compound  case  theory  remark  nuclear quadrupole coupling constant C_Q of ¹⁷O [MHz]
a-InGaZnO4 (low density, 5.53 g/cc)  O atom (bonded to 2 Ga and 1 Zn; 2.58 Å from the defect) at interstitial H (charge -1; as H on metal; nearest metals Zn at 1.7 Å, Zn at 1.9 Å, Zn at 2.1 Å, Ga at 2.7 Å and Zn at 2.7 Å)  HSE06 on r2SCAN geometries  such values missed their lab check; a learned potential made the glass; usually not the lowest form at this charge  5.99